Calculated properties

Q: What does SCAN give for HfZrMo2Si2 (I4mm)?
A: The density of states within about 0.2 eV of the Fermi level is 0.479 states/eV per atom.

Q: What does WC give for Si3GeSn2 (P3m1)?
A: The density of states within about 0.2 eV of the Fermi level is 0.027 states/eV per atom.

Task: estimate the r2SCAN result for FeMn2Ti3 (P4/mmm) (+1.5% biaxial strain parallel to (001)) (remark: doubtful).
Answer: density of states within about 0.2 eV of the Fermi level 0.832 states/eV per atom, spin polarisation near the Fermi level -48.91 %, largest spin moment on one atom 2.245 μB, energy relative to the unstrained cell 4.114 meV/atom and mean in-plane stress, positive in tension 2.697 GPa

Q: What does HSE06 give for Al2AuNb (P4/mmm) (under biaxial strain of +2% in the (100) plane, other dimensions fixed)?
A: The density of states within about 0.2 eV of the Fermi level is 0.230 states/eV per atom, the mean Fermi velocity is 6.422 10⁵ m/s, the energy relative to the unstrained cell is 13.02 meV/atom and the mean in-plane stress, positive in tension is 6.239 GPa.

Task: estimate the optB88-vdW result for ZrSbSe (Immm).
Answer: density of states within about 0.2 eV of the Fermi level 0.202 states/eV per atom

Task: estimate the optB86b-vdW result for Pb2Mn (I4/mcm) (shear strain of +3% between the [110] and [001] directions).
Answer: density of states within about 0.2 eV of the Fermi level 0.704 states/eV per atom and largest spin moment on one atom 3.581 μB

Q: What does PBEsol give for fcc Ca (uniaxial strain ∥ [111]: +1.5%)?
A: The density of states within about 0.2 eV of the Fermi level is 1.241 states/eV per atom, the mean Fermi velocity is 3.607 10⁵ m/s, the Drude plasma energy (mean over directions) is 4.124 eV, the Drude plasma energy (in the basal plane) is 4.142 eV, the Drude plasma energy (along c) is 4.088 eV and the resistivity times mean free path, ρλ (mean over directions) is 11.89 10⁻¹⁶ Ω m².

Q: What does PBEsol give for VMoS2Se2 (P-6m2)?
A: The density of states within about 0.2 eV of the Fermi level is 0.403 states/eV per atom, the spin polarisation near the Fermi level is -46.75 % and the largest spin moment on one atom is 0.962 μB.

Q: What does LDA give for Ta2ZrC2 (Immm)?
A: The density of states within about 0.2 eV of the Fermi level is 0.317 states/eV per atom.

Task: estimate the HSE06 result for GeCdSn2SbAs3 (Cm).
Answer: density of states within about 0.2 eV of the Fermi level 0.162 states/eV per atom

Task: estimate the HSE06 result for Al2Mo2Ti (P4/mbm).
Answer: density of states within about 0.2 eV of the Fermi level 0.148 states/eV per atom

Q: What does AM05 give for PdLaGe2Si (I4mm)?
A: The density of states within about 0.2 eV of the Fermi level is 0.265 states/eV per atom.

Task: estimate the PBEsol+SOC result for Fe2CoIr6 (P-31m) (+4.5% biaxial strain in the (0001) plane).
Answer: density of states within about 0.2 eV of the Fermi level 1.081 states/eV per atom, largest spin moment on one atom 2.636 μB and largest orbital moment on one atom, in size 0.116 μB

Q: What does mBEEF give for β1-AlCu3 (uniaxial strain ∥ [001]: +2%)?
A: The density of states within about 0.2 eV of the Fermi level is 0.254 states/eV per atom and the mean Fermi velocity is 12.35 10⁵ m/s.

Task: estimate the r2SCAN result for In4AgNi (P4/mmm).
Answer: density of states within about 0.2 eV of the Fermi level 0.361 states/eV per atom

Task: estimate the LDA result for Ag5Y (F-43m).
Answer: density of states within about 0.2 eV of the Fermi level 0.551 states/eV per atom

Task: estimate the LDA result for InPdSb (P3m1).
Answer: density of states within about 0.2 eV of the Fermi level 0.450 states/eV per atom and mean Fermi velocity 8.998 10⁵ m/s

Task: estimate the AM05 result for Ga2In2N3Sb (R3m) (under 8 GPa pressure).
Answer: density of states within about 0.2 eV of the Fermi level 0.159 states/eV per atom

Q: What does HSE06 give for Al4N2PSb (Pm) (uniaxial strain ∥ [001]: +1.5%)?
A: The density of states within about 0.2 eV of the Fermi level is 0.097 states/eV per atom.

Task: estimate the r2SCAN result for CrV4 (I4/m).
Answer: density of states within about 0.2 eV of the Fermi level 1.346 states/eV per atom

Task: estimate the LDA result for GaMg2Ge (R3m).
Answer: density of states within about 0.2 eV of the Fermi level 0.384 states/eV per atom and mean Fermi velocity 8.225 10⁵ m/s

Q: What does AM05 give for Ni2B (I4/mcm) (under 6 GPa pressure)?
A: The density of states within about 0.2 eV of the Fermi level is 0.598 states/eV per atom.

Task: estimate the r2SCAN result for CdB (R-3m) (on the lattice of MgB).
Answer: density of states within about 0.2 eV of the Fermi level 0.234 states/eV per atom, mean Fermi velocity 9.979 10⁵ m/s, Drude plasma energy (mean over directions) 8.223 eV, Drude plasma energy (in the basal plane) 8.350 eV, Drude plasma energy (along c) 7.963 eV and resistivity times mean free path, ρλ (mean over directions) 9.484 10⁻¹⁶ Ω m²

Task: estimate the HISS result for W5Ta4 (P-3m1).
Answer: density of states within about 0.2 eV of the Fermi level 0.503 states/eV per atom